Pt-Cu-Au compound Pt2Cu3Au3 (Immm) / r2SCAN meta-GGA / Drude plasma frequency: 6.06 eV / square root of the mean-square Fermi velocity: 7.26 ×10⁵ m/s / product of resistivity and mean free path: 10.5 ×10⁻¹⁶ Ω m² / ħω_p,min: 5.94 eV / plasma frequency along the direction where it is highest: 6.28 eV / resistivity–mean free path product along the best axis: 9.44 ×10⁻¹⁶ Ω m²